Relaxed structures from a DFT study of Ta on Al's site in Al7BN8 (Cm)

They can include metastable forms and reference structures, such as a clean host or a free molecule. Learned potentials proposed many of the starting structures, and made any amorphous part.

A periodic cell (Al41B6N48Ta, charge -2), relaxed in r2SCAN with forces of up to 0.18 eV/Å left:
96
Lattice="9.7657 0 0.0055 4.8829 -9.1373 0.0027 -0.0177 0 -10.5579" pbc="T T T"
Al 9.692 -6.066 -10.532
N 12.876 -6.078 -10.525
N 7.993 -3.08 -10.519
Al 9.86 -3.062 -10.546
Al 4.867 -3.029 -10.543
N 5.441 -7.588 -9.652
N 10.317 -1.51 -9.676
Al 2.444 -1.405 -9.659
N 10.321 -7.603 -9.616
Al 12.23 -7.566 -9.633
Al 2.48 -4.578 -9.633
Al 7.403 -4.64 -9.583
N 10.368 -4.584 -9.629
N 5.485 -4.529 -9.635
Al 7.386 -1.576 -9.638
N 5.521 -1.542 -9.628
Ta 7.485 -7.641 -9.476
Al 4.898 -7.609 -7.859
Al 4.973 -4.572 -7.856
Al 9.776 -4.573 -7.862
Al 9.783 -1.563 -7.887
N 3.047 -1.516 -7.88
Al 9.833 -7.607 -7.783
N 12.766 -7.473 -7.791
N 3.043 -4.707 -7.79
N 7.894 -1.603 -7.8
Al 4.941 -1.498 -7.848
N 7.887 -4.268 -7.722
B 2.252 -0.063 -7.74
N 7.971 -7.967 -7.52
Al 7.46 -6.08 -7.119
N 0.763 -0.041 -7.102
Al 12.26 -9.127 -6.954
N 5.574 -6.109 -7.03
N 10.605 -6.067 -6.993
B 12.227 -6.066 -6.995
Al 2.495 -3.055 -6.982
N 10.419 -3.052 -7.006
N 5.686 -3.022 -7.006
B 7.342 -2.998 -6.991
N 5.538 -0.005 -6.936
N 12.79 -6.077 -5.407
N 7.887 -2.996 -5.393
Al 4.925 -6.08 -5.306
N 8.031 -6.064 -5.311
Al 5.019 -3.017 -5.259
Al 9.777 -3.041 -5.282
Al 0.225 -0.009 -5.291
Al 9.758 -9.132 -5.181
N 12.961 -9.122 -5.248
Al 9.902 -6.081 -5.25
N 3.14 -3.043 -5.247
N 3.12 -0.017 -4.819
N 5.516 -7.573 -4.382
Al 12.314 -7.628 -4.371
N 5.513 -4.576 -4.385
Al 7.396 -4.564 -4.427
Al 2.52 -4.542 -4.368
N 10.409 -4.536 -4.36
Al 7.428 -1.473 -4.351
N 10.454 -7.594 -4.346
Al 7.41 -7.544 -4.349
Al 2.513 -1.587 -4.274
N 10.39 -1.561 -4.342
N 5.569 -1.517 -4.333
Al 4.979 -7.61 -2.604
Al 9.84 -7.572 -2.594
N 7.938 -4.617 -2.612
Al 9.844 -4.568 -2.588
Al 4.968 -4.539 -2.605
Al 4.96 -1.536 -2.586
Al 9.863 -1.506 -2.565
N 12.835 -7.733 -2.515
N 7.922 -7.389 -2.526
N 3.059 -4.465 -2.527
N 3.041 -1.728 -2.451
N 7.953 -1.374 -2.494
Al 7.431 -9.107 -1.795
N 10.622 -9.122 -1.775
N 5.685 -6.066 -1.781
B 7.352 -6.069 -1.784
N 5.58 -9.115 -1.719
B 12.248 -9.129 -1.749
N 10.43 -6.077 -1.693
Al 12.271 -6.087 -1.699
B 2.477 -3.028 -1.677
N 5.552 -3.038 -1.707
Al 7.396 -3.049 -1.697
N 10.592 -3.047 -1.727
N 7.828 -5.995 -0.339
N 12.739 -9.121 -0.115
N 2.978 -3.04 -0.11
N 3.278 -0.032 -0.102
Al 4.876 -9.126 -0.007
Al 5.018 -6.042 -0.014
Al 5.118 -0.022 -0.019

A periodic cell (Al104B15N120Ta, charge -2), relaxed in r2SCAN with forces of up to 0.17 eV/Å left:
240
Lattice="9.7746 -9.1373 5.2844 -9.7746 -9.1373 -5.2844 4.8652 -9.1373 -10.5552" pbc="T T T"
N -1.846 -19.802 -13.161
Al 0.046 -22.843 -13.137
Al 0.046 -19.788 -13.128
Al 0.054 -16.76 -13.065
Al -4.878 -16.744 -13.135
Al -0.008 -13.71 -13.141
B -2.642 -18.336 -13.014
N -1.813 -17.089 -12.808
Al -2.335 -15.218 -12.371
N 0.816 -21.325 -12.289
N -4.216 -15.244 -12.3
N 0.818 -15.214 -12.274
N 0.636 -18.297 -12.216
N 2.994 -21.326 -10.686
N 2.985 -15.222 -10.685
N 3.122 -24.356 -10.555
Al -4.87 -15.226 -10.579
N -1.769 -15.207 -10.557
Al -0.028 -12.172 -10.568
N 3.105 -12.189 -10.556
N -1.921 -12.136 -10.641
Al 0.118 -21.315 -10.531
Al -0.043 -18.281 -10.462
N 3.141 -18.274 -10.531
Al 0.1 -15.224 -10.528
N -1.795 -18.287 -10.056
N 5.435 -25.868 -9.651
Al 2.495 -22.869 -9.65
Al 2.495 -16.777 -9.654
Al -2.399 -13.718 -9.664
Al 2.473 -13.675 -9.661
N 0.599 -10.672 -9.652
Al 2.475 -10.692 -9.67
N 5.425 -10.653 -9.679
N 5.503 -22.821 -9.638
N 0.655 -19.81 -9.616
Al 2.506 -19.775 -9.648
N 5.492 -19.822 -9.635
N -4.282 -16.711 -9.645
Al -2.387 -16.678 -9.575
N 0.644 -16.74 -9.626
N 5.492 -16.724 -9.641
N -4.284 -13.718 -9.646
N 0.596 -13.665 -9.644
N 5.482 -13.728 -9.648
Al 4.976 -22.853 -7.862
Al 0.054 -19.824 -7.864
Al 4.951 -19.777 -7.856
Al 9.82 -19.803 -7.861
Al 4.947 -16.758 -7.865
Al 0.045 -16.727 -7.872
Al 9.828 -16.735 -7.864
Al -4.817 -13.684 -7.867
Al 0.051 -13.706 -7.869
Al 4.942 -13.696 -7.871
Al -4.832 -10.661 -7.874
Al 4.891 -10.702 -7.895
Al 0.072 -10.639 -7.871
N 3.04 -22.967 -7.805
N 7.915 -19.86 -7.798
N 3.038 -19.668 -7.801
N 3.035 -16.874 -7.811
N 7.914 -16.611 -7.804
N -1.86 -13.799 -7.803
N 7.903 -13.841 -7.794
N 3.024 -13.581 -7.824
N -6.747 -10.782 -7.841
N 2.991 -10.799 -7.823
N -1.844 -10.512 -7.804
N 3 -7.477 -7.808
N 7.881 -22.545 -7.695
N -1.87 -16.53 -7.718
N 5.627 -9.183 -7.094
N -4.036 -9.129 -7.057
N 0.657 -21.33 -6.986
Al 2.498 -21.321 -6.99
N 5.678 -21.294 -7.004
B 7.337 -21.285 -6.979
N 10.408 -21.32 -7.004
N 0.801 -18.273 -7.032
B 2.444 -18.279 -7.019
N 5.536 -18.259 -6.996
N 10.578 -18.267 -7.02
Al 7.376 -18.248 -6.983
N -4.083 -15.213 -7.015
B -2.433 -15.224 -6.982
N 0.646 -15.216 -7.002
Al 2.484 -15.225 -7.012
N 5.697 -15.225 -7.027
B 7.335 -15.216 -7.015
N 10.417 -15.224 -7.001
B -7.324 -12.181 -7.005
N -4.239 -12.164 -7
Al -2.394 -12.162 -6.989
N 0.805 -12.175 -7.029
B 2.434 -12.172 -7.021
N 5.52 -12.188 -7.006
Al 7.366 -12.189 -6.969
B -2.422 -9.129 -7.032
N 0.657 -9.132 -6.994
Al 2.505 -9.141 -6.982
N 2.968 -18.275 -5.427
N 12.731 -18.263 -5.408
N -1.923 -15.201 -5.37
N 7.864 -15.224 -5.403
N -6.817 -12.16 -5.438
N 2.97 -12.172 -5.436
N -6.505 -9.181 -5.39
N -1.915 -9.126 -5.397
N 2.99 -6.088 -5.414
N 3.125 -21.319 -5.261
Al 5.003 -21.308 -5.258
Al 0.106 -18.276 -5.28
Al 4.87 -18.263 -5.285
N 8.012 -18.254 -5.255
Al 9.887 -18.264 -5.262
Al -0.025 -15.217 -5.29
N 3.128 -15.221 -5.293
Al 5.005 -15.223 -5.271
Al 9.761 -15.221 -5.281
Al -4.918 -12.156 -5.282
N -1.75 -12.171 -5.264
Al 0.125 -12.17 -5.273
Al 4.874 -12.187 -5.285
Al -4.665 -9.167 -5.298
Al 5.103 -9.15 -5.278
Al -0.009 -9.128 -5.278
N 3.173 -9.138 -5.268
Al 0.118 -6.097 -5.256
N 8.011 -12.188 -5.235
N -1.765 -6.103 -5.245
N 0.601 -19.817 -4.369
Al 2.482 -19.826 -4.389
N 5.486 -19.755 -4.361
Al 7.369 -19.74 -4.357
Al -2.401 -16.778 -4.382
N 5.498 -16.766 -4.37
Al 7.378 -16.767 -4.368
N 0.595 -16.726 -4.39
Al 2.476 -16.717 -4.424
N 10.377 -16.719 -4.362
Al 12.256 -16.705 -4.375
N -4.295 -13.662 -4.365
Al -2.41 -13.651 -4.369
N 0.606 -13.719 -4.388
Al 2.486 -13.719 -4.418
N 5.499 -13.687 -4.366
Al 7.378 -13.682 -4.357
N 10.385 -13.735 -4.353
N -4.237 -10.691 -4.352
Al -2.373 -10.69 -4.357
N 0.62 -10.627 -4.365
Al 2.514 -10.62 -4.374
Al -7.326 -10.539 -4.379
Al -2.422 -7.582 -4.353
N 0.628 -7.639 -4.361
Al 2.522 -7.65 -4.379
N 0.617 -4.551 -4.364
Al 2.5 -4.541 -4.376
N 5.485 -10.715 -4.344
N -4.33 -7.613 -4.341
Al 7.378 -10.733 -4.247
Ta -7.175 -7.655 -4.204
Al 0.059 -16.761 -2.609
Al 9.851 -16.755 -2.579
Al 4.946 -16.731 -2.594
N 3.029 -16.634 -2.616
N 3.037 -13.793 -2.618
Al 0.064 -13.679 -2.613
Al 4.948 -13.72 -2.586
Al 9.837 -13.697 -2.575
Al 0.087 -10.672 -2.581
Al 4.949 -10.659 -2.574
Al 0.072 -7.608 -2.586
Al 4.96 -7.619 -2.587
Al 0.07 -4.585 -2.592
N -1.856 -16.879 -2.538
N 7.934 -16.87 -2.523
N -1.851 -13.567 -2.534
N 7.924 -13.61 -2.509
N -1.829 -10.781 -2.52
N 3.033 -10.537 -2.513
N 3.043 -7.739 -2.525
N -1.853 -7.5 -2.523
N -1.843 -4.7 -2.524
N 3.038 -4.446 -2.533
N 7.911 -10.88 -2.414
Al 2.51 -18.256 -1.769
N 0.783 -15.221 -1.808
B 2.45 -15.218 -1.825
N 0.813 -3.048 -1.76
N 0.665 -18.261 -1.723
Al -2.381 -15.22 -1.722
N 5.529 -15.236 -1.701
Al 7.372 -15.236 -1.69
N 10.587 -15.224 -1.727
B 12.221 -15.222 -1.717
B -2.421 -12.186 -1.717
N 0.667 -12.188 -1.726
Al 2.51 -12.211 -1.695
N 5.693 -12.197 -1.72
B 7.345 -12.182 -1.679
Al -2.393 -9.149 -1.688
N 0.827 -9.136 -1.74
B 2.459 -9.145 -1.721
N 5.548 -9.137 -1.73
Al 7.394 -9.135 -1.737
B -2.428 -6.081 -1.71
N 0.662 -6.094 -1.726
Al 2.505 -6.091 -1.712
Al -2.397 -3.049 -1.723
N 2.932 -15.192 -0.387
N 7.865 -12.207 -0.076
N 2.985 -9.144 -0.126
Al 0.143 -15.186 -0.03
Al 4.814 -15.219 0.022
Al 0.032 -12.191 0.001
N 3.125 -12.231 0.047
Al 4.993 -12.193 0.029
Al 9.761 -12.191 0.009
Al 0.147 -9.14 0.02
Al 4.885 -9.139 -0.012
N 8.007 -9.136 0.015
Al 0.01 -6.091 -0.007
N 3.129 -6.08 0.021
Al 5.005 -6.077 0.018
Al 0.117 -3.058 -0.008
Al 7.361 -13.75 0.929
N 5.487 -13.731 0.927
Al 2.509 -10.719 0.919
N 5.497 -10.634 0.914
Al 7.377 -10.631 0.909
Al 2.506 -7.582 0.906
N 5.491 -7.634 0.91
Al 2.498 -4.572 0.905
Al 2.555 -13.817 0.982
Al 9.845 -10.642 2.697
N 7.927 -10.53 2.755
B 7.339 -9.129 3.549
Al 9.759 -9.133 5.276

A periodic cell (Al41B6N48Ta, charge -4), relaxed in r2SCAN with forces of up to 0.35 eV/Å left:
96
Lattice="9.7657 0 0.0055 4.8829 -9.1373 0.0027 -0.0177 0 -10.5579" pbc="T T T"
Al 5.021 -6.083 -10.529
Al 9.719 -6.059 -10.496
N 12.877 -6.088 -10.528
N 7.981 -3.124 -10.497
Al 9.85 -3.073 -10.534
Al 4.857 -3.025 -10.542
N 5.421 -7.631 -9.669
N 10.33 -1.518 -9.679
Al 2.454 -1.358 -9.677
N 10.352 -7.637 -9.636
Al 12.261 -7.593 -9.636
Al 2.509 -4.576 -9.639
N 10.416 -4.569 -9.63
N 5.445 -4.521 -9.638
Al 7.388 -1.597 -9.644
N 5.522 -1.545 -9.63
Al 7.366 -4.776 -9.522
Ta 7.663 -7.539 -9.369
Al 4.961 -7.569 -7.894
Al 9.725 -4.626 -7.892
Al 9.791 -1.556 -7.895
N 3.053 -1.536 -7.89
Al 4.941 -1.467 -7.853
Al 9.823 -7.549 -7.789
N 12.793 -7.457 -7.784
N 3.049 -4.702 -7.788
Al 4.968 -4.561 -7.849
N 7.897 -1.569 -7.804
N 7.864 -4.203 -7.701
B 2.291 -0.039 -7.739
N 8.019 -7.993 -7.423
Al 7.401 -6.046 -7.207
N 0.761 -0.031 -7.102
Al 12.271 -9.095 -6.958
N 5.519 -6.069 -6.969
N 10.648 -6.055 -6.974
B 12.238 -6.062 -6.994
Al 2.476 -3.065 -7
N 10.4 -3.069 -7.022
N 5.67 -2.991 -7.002
B 7.331 -2.965 -6.997
N 10.438 -9.119 -6.936
N 12.783 -6.075 -5.37
N 7.875 -2.974 -5.385
Al 5.101 -9.135 -5.298
Al 4.904 -6.066 -5.273
Al 9.887 -6.076 -5.262
N 8.015 -6.042 -5.347
N 3.125 -3.053 -5.26
Al 5.004 -3.01 -5.26
Al 9.763 -3.046 -5.3
Al 9.745 -9.118 -5.202
N 12.953 -9.112 -5.238
N 3.113 -0.02 -4.786
N 5.512 -7.569 -4.376
Al 12.299 -7.622 -4.358
Al 7.408 -7.523 -4.376
N 5.508 -4.558 -4.366
Al 7.392 -4.556 -4.438
Al 2.509 -4.544 -4.359
N 10.399 -4.533 -4.359
N 10.375 -1.563 -4.359
N 10.439 -7.59 -4.345
Al 2.496 -1.603 -4.286
N 5.556 -1.506 -4.338
Al 7.415 -1.466 -4.345
Al 4.984 -7.613 -2.595
Al 9.833 -7.579 -2.585
N 7.919 -7.39 -2.552
N 7.941 -4.606 -2.63
Al 9.838 -4.579 -2.582
Al 4.973 -4.545 -2.584
Al 4.941 -1.534 -2.588
Al 9.852 -1.522 -2.576
N 12.839 -7.739 -2.513
N 3.064 -4.483 -2.529
N 3.027 -1.765 -2.487
N 7.944 -1.389 -2.494
Al 7.416 -9.12 -1.823
N 10.621 -9.132 -1.772
N 5.69 -6.073 -1.762
B 7.377 -6.099 -1.767
N 5.569 -9.134 -1.75
N 10.441 -6.085 -1.696
Al 12.276 -6.097 -1.693
Al 7.399 -3.069 -1.678
N 10.582 -3.056 -1.726
B 2.475 -3.029 -1.676
N 5.552 -3.032 -1.706
B 7.363 -0.009 -1.73
N 7.907 -6.009 -0.372
N 3.241 -0.073 -0.188
N 2.98 -3.039 -0.126
N 7.875 -0.016 -0.136
Al 4.907 -9.126 -0.013
Al 5.059 -0.034 -0.022

A periodic cell (Al104B15N120Ta, charge -4), relaxed in r2SCAN:
240
Lattice="9.7746 -9.1373 5.2844 -9.7746 -9.1373 -5.2844 4.8652 -9.1373 -10.5552" pbc="T T T"
Al -4.801 -16.712 -13.157
Al -0.05 -13.745 -13.175
Al 0.043 -19.76 -13.142
N -1.87 -19.743 -13.094
Al 0.035 -16.681 -13.113
N -1.824 -17.109 -12.884
Al -2.399 -15.156 -12.514
N 0.772 -21.273 -12.284
N 0.644 -18.244 -12.279
N -4.271 -15.201 -12.268
N 0.859 -15.202 -12.278
B -2.442 -18.356 -12.244
N -1.785 -15.215 -10.657
N 2.994 -15.224 -10.672
N 3.133 -24.366 -10.624
N 2.953 -21.259 -10.645
N -1.935 -18.343 -10.638
Al -0.037 -18.266 -10.569
Al -4.906 -15.22 -10.576
Al 0.084 -15.216 -10.564
Al -0.037 -12.186 -10.573
N -1.933 -12.12 -10.646
Al 0.115 -21.306 -10.537
N 3.122 -18.247 -10.538
N 3.117 -12.203 -10.541
Al 2.517 -22.877 -9.705
N 0.593 -16.761 -9.654
Al 2.472 -16.764 -9.656
N -4.297 -16.731 -9.673
Al -2.409 -16.714 -9.742
N -4.3 -13.714 -9.666
Al -2.413 -13.728 -9.731
Al 2.474 -13.684 -9.652
N 5.477 -25.922 -9.648
N 5.433 -22.782 -9.645
N 0.591 -19.753 -9.634
N 5.481 -19.805 -9.645
Al 2.473 -19.735 -9.642
N 5.505 -16.723 -9.641
N 0.598 -13.683 -9.647
N 5.503 -13.734 -9.643
N 0.597 -10.697 -9.635
Al 2.48 -10.712 -9.642
N 5.483 -10.654 -9.647
Al 4.944 -22.834 -7.867
Al 0.053 -19.797 -7.861
Al 4.94 -19.757 -7.868
Al 9.812 -19.829 -7.855
Al 0.039 -16.725 -7.875
Al 4.945 -16.747 -7.868
N -1.871 -16.642 -7.903
N -1.87 -13.81 -7.897
Al -4.827 -13.689 -7.889
Al 0.041 -13.723 -7.872
Al 4.948 -13.699 -7.867
Al -4.837 -10.669 -7.865
Al 0.059 -10.655 -7.862
Al 4.949 -10.681 -7.868
N 3.013 -22.97 -7.821
N 7.902 -19.836 -7.804
N 3.019 -19.645 -7.806
N 3.025 -16.862 -7.817
N 7.932 -16.605 -7.799
N 7.932 -13.848 -7.801
N 3.029 -13.586 -7.813
N -6.748 -10.803 -7.84
N 3.027 -10.801 -7.803
N -1.856 -10.531 -7.784
N 3.028 -7.484 -7.818
N 7.86 -22.463 -7.694
N -4.107 -15.229 -7.08
B -2.445 -15.227 -7.095
N 10.396 -21.355 -7.004
N 0.655 -21.313 -7.01
Al 2.496 -21.316 -7.011
N 5.649 -21.264 -7.007
B 7.324 -21.239 -6.986
N 0.801 -18.264 -7.027
B 2.441 -18.274 -7.009
N 10.552 -18.319 -6.997
N 5.534 -18.246 -6.997
Al 7.382 -18.233 -6.978
N 0.629 -15.225 -6.989
Al 2.466 -15.226 -6.992
N 5.708 -15.224 -7.023
B 7.361 -15.227 -7.016
N 10.458 -15.228 -7.013
B -7.32 -12.184 -7.019
N -4.238 -12.183 -7.01
Al -2.394 -12.214 -6.983
N 0.807 -12.185 -7.025
B 2.445 -12.175 -7.006
N 5.539 -12.195 -6.998
Al 7.387 -12.217 -6.979
B -2.434 -9.152 -7.001
N 5.671 -9.164 -7.011
N -4.056 -9.138 -7.037
N 0.656 -9.14 -7.003
Al 2.501 -9.135 -7.002
N -1.958 -15.23 -5.643
N 2.977 -18.274 -5.43
N 12.748 -18.325 -5.354
N 7.889 -15.228 -5.404
N -6.779 -12.212 -5.423
N 2.979 -12.179 -5.427
N -1.914 -9.146 -5.405
N 2.959 -6.093 -5.408
N 3.11 -21.316 -5.275
Al 4.989 -21.298 -5.266
Al 0.097 -18.262 -5.267
Al 4.874 -18.258 -5.282
Al 9.889 -18.285 -5.252
N 3.134 -15.228 -5.283
Al 5.008 -15.226 -5.268
Al 9.805 -15.228 -5.304
Al -4.87 -12.204 -5.279
Al 0.1 -12.19 -5.267
Al 4.875 -12.192 -5.283
N -6.629 -9.239 -5.349
Al -4.77 -9.179 -5.293
Al 4.995 -9.15 -5.265
Al -0.016 -9.142 -5.287
N 3.115 -9.149 -5.263
Al 0.117 -6.095 -5.269
N 8.008 -18.262 -5.241
Al -0.096 -15.228 -5.24
N -1.768 -12.234 -5.249
N 8.008 -12.192 -5.241
N 0.602 -19.817 -4.376
Al 2.479 -19.822 -4.388
N 5.477 -19.754 -4.354
N 5.511 -16.765 -4.366
Al 7.389 -16.767 -4.365
N 0.614 -16.739 -4.386
Al 2.475 -16.723 -4.401
N 10.397 -16.73 -4.37
Al 12.293 -16.714 -4.416
N -4.256 -13.694 -4.369
N 0.612 -13.714 -4.387
Al 2.471 -13.73 -4.409
N 5.513 -13.685 -4.369
Al 7.391 -13.688 -4.365
N 10.394 -13.725 -4.372
Al -7.28 -10.652 -4.396
N -4.268 -10.699 -4.363
Al -2.389 -10.727 -4.362
N 0.604 -10.637 -4.371
Al 2.483 -10.643 -4.368
Al 2.489 -7.651 -4.381
N -4.324 -7.623 -4.388
Al -2.423 -7.595 -4.374
N 0.607 -7.642 -4.371
N 0.602 -4.542 -4.374
Al 2.485 -4.536 -4.386
Al 7.362 -19.745 -4.34
Al -2.328 -16.634 -4.29
Al -2.327 -13.825 -4.29
N 5.473 -10.699 -4.349
Al 7.359 -10.716 -4.332
Ta -6.998 -7.403 -4.228
Al 9.857 -16.764 -2.595
Al -0.02 -16.706 -2.615
N 3.057 -16.662 -2.603
Al 4.958 -16.733 -2.584
N 3.053 -13.798 -2.619
Al -4.762 -13.708 -2.588
Al -0.023 -13.744 -2.615
Al 4.957 -13.719 -2.59
Al 9.858 -13.692 -2.596
Al 0.064 -10.683 -2.586
Al 4.94 -10.656 -2.568
Al 0.072 -7.607 -2.591
Al 4.952 -7.631 -2.608
Al 0.084 -4.579 -2.587
N 7.942 -16.872 -2.524
N 7.942 -13.583 -2.523
N 7.912 -10.786 -2.496
N -1.841 -10.702 -2.532
N 3.025 -10.551 -2.515
N 3.035 -7.75 -2.541
N -1.842 -7.471 -2.538
N -1.817 -4.708 -2.523
N 3.03 -4.449 -2.545
N -1.904 -13.356 -2.425
Al -2.296 -15.228 -1.909
N 0.639 -18.255 -1.754
N 0.853 -15.221 -1.755
B 2.473 -15.204 -1.81
Al 2.472 -18.272 -1.747
N 5.573 -15.224 -1.726
Al 7.401 -15.226 -1.709
N 10.584 -15.229 -1.742
B 12.225 -15.228 -1.737
N 0.644 -12.204 -1.741
Al 2.481 -12.233 -1.687
N 5.706 -12.185 -1.732
B 7.341 -12.167 -1.702
B -2.436 -12.122 -1.702
B 2.455 -9.157 -1.721
Al -2.389 -9.102 -1.712
N 0.824 -9.139 -1.746
N 5.537 -9.135 -1.726
Al 7.38 -9.1 -1.699
B -2.415 -6.072 -1.728
N 0.673 -6.096 -1.727
Al 2.518 -6.101 -1.716
Al -2.407 -3.086 -1.715
N 0.827 -3.044 -1.748
N 3.082 -15.146 -0.407
N 7.879 -12.166 -0.127
N 2.991 -9.152 -0.133
Al 0.02 -18.277 -0.019
Al 0.159 -15.217 0.018
Al 4.909 -15.164 0.022
N 8.011 -15.234 0.03
Al -0.009 -12.17 -0.018
Al 4.985 -12.185 0.028
Al 9.767 -12.173 -0.009
Al 0.137 -9.13 0.012
Al 4.902 -9.127 0.004
N 8.003 -9.086 0.037
Al 0.019 -6.092 -0.005
N 3.156 -6.105 0.007
Al 5.057 -6.096 0.002
Al 0.13 -3.054 0.008
N 3.113 -12.247 0.051
N 5.553 -13.687 0.923
Al 7.402 -13.718 0.921
Al 2.5 -10.725 0.912
N 5.494 -10.634 0.916
Al 7.377 -10.598 0.917
Al 2.528 -7.594 0.907
N 5.517 -7.636 0.916
Al 2.527 -4.614 0.904
Al 2.486 -13.838 1.041
Al 9.829 -10.641 2.692
Al 5.012 -7.611 2.698
N 7.924 -10.621 2.751
N 7.874 -7.961 2.859
B 7.344 -9.195 3.582
